- Ni4Cu4Zn [I4/mmm, #139]: DFT-PBEsol average DOS within approximately ±0.4 eV of the Fermi level 0.999 states/eV per atom